Computed values

[r2SCAN] EuCrH5 (Pnma), Mössbauer signal from 151Eu nuclei: δ(Eu) relative to EuF3 = -10.3 mm/s, e²qQ for Eu = 5.41 mm/s, europium electric field gradient (Vzz) = 4.31 ×10²¹ V/m², EFG asymmetry parameter η at the Eu site = 0.18
[r2SCAN] EuAl2 (Fd-3m), 151Eu Mössbauer spectrum: δ(Eu) relative to EuF3 = -6.4 mm/s, e²qQ for Eu = -2.73 mm/s, europium electric field gradient (Vzz) = -2.17 ×10²¹ V/m², EFG asymmetry parameter η at the Eu site = 0.66
[r²SCAN+rVV10] RbEuHgSe3 (Cmcm), Mössbauer signal from 151Eu nuclei: δ(Eu) relative to EuF3 = -4.3 mm/s
[r2SCAN] PbEu(OH)2Br2 (Cm), Mössbauer signal from 151Eu nuclei: δ(Eu) relative to EuF3 = -13.4 mm/s, e²qQ for Eu = 14.89 mm/s, europium electric field gradient (Vzz) = 11.8 ×10²¹ V/m², EFG asymmetry parameter η at the Eu site = 0.62
[r2SCAN] EuMnOsP2 (I-4m2), Mössbauer signal from 151Eu nuclei: δ(Eu) relative to EuF3 = -10.2 mm/s, e²qQ for Eu = -6.55 mm/s, europium electric field gradient (Vzz) = -5.21 ×10²¹ V/m², EFG asymmetry parameter η at the Eu site = 0.33
[r2SCAN] EuLuPd2 (P4/mmm), Mössbauer signal from 151Eu nuclei: δ(Eu) relative to EuF3 = -5.6 mm/s, e²qQ for Eu = -11.91 mm/s, europium electric field gradient (Vzz) = -9.48 ×10²¹ V/m², EFG asymmetry parameter η at the Eu site = 0.00
[r2SCAN] EuCu2SiS4 (I-42m), Mössbauer signal from 151Eu nuclei: δ(Eu) relative to EuF3 = -13.1 mm/s, e²qQ for Eu = 8.35 mm/s, europium electric field gradient (Vzz) = 6.64 ×10²¹ V/m², EFG asymmetry parameter η at the Eu site = 0.00
[r2SCAN] EuAu2(SO4)4 (C2/m), Mössbauer signal from 151Eu nuclei: δ(Eu) relative to EuF3 = -6.6 mm/s
[r2SCAN] RbEu2F8 (C2/m), Mössbauer signal from 151Eu nuclei: δ(Eu) relative to EuF3 = 6.7 mm/s
[r2SCAN] EuPb (P4/mmm), Mössbauer signal from 151Eu nuclei: δ(Eu) relative to EuF3 = -9.2 mm/s, e²qQ for Eu = -8.10 mm/s, europium electric field gradient (Vzz) = -6.45 ×10²¹ V/m², EFG asymmetry parameter η at the Eu site = 0.00
[r2SCAN] EuSn3 (Pm-3m), 151Eu Mössbauer spectrum: δ(Eu) relative to EuF3 = -9.2 mm/s, e²qQ for Eu = -0.16 mm/s
[r2SCAN] EuNi2Sb2 (I4/mmm), Mössbauer signal from 151Eu nuclei: δ(Eu) relative to EuF3 = -10.9 mm/s, e²qQ for Eu = -3.06 mm/s, europium electric field gradient (Vzz) = -2.44 ×10²¹ V/m², EFG asymmetry parameter η at the Eu site = 0.00
[r2SCAN] KEuFe4P4 (P4/mmm), 151Eu Mössbauer spectrum: δ(Eu) relative to EuF3 = -9.2 mm/s, e²qQ for Eu = -4.05 mm/s, europium electric field gradient (Vzz) = -3.22 ×10²¹ V/m², EFG asymmetry parameter η at the Eu site = 0.12
[r²SCAN+rVV10] EuZn2Sb2 (P-3m1), Mössbauer signal from 151Eu nuclei: δ(Eu) relative to EuF3 = -11.3 mm/s, e²qQ for Eu = 1.33 mm/s, europium electric field gradient (Vzz) = 1.05 ×10²¹ V/m², EFG asymmetry parameter η at the Eu site = 0.00
[r²SCAN+rVV10] C14H28Eu2N4O24 (P-1), Mössbauer signal from 151Eu nuclei: δ(Eu) relative to EuF3 = 1.5 mm/s
[r2SCAN] K2EuSi4O10 (P-1), Mössbauer signal from 151Eu nuclei: δ(Eu) relative to EuF3 = -11.6 mm/s, e²qQ for Eu = 22.50 mm/s, europium electric field gradient (Vzz) = 17.9 ×10²¹ V/m², EFG asymmetry parameter η at the Eu site = 0.46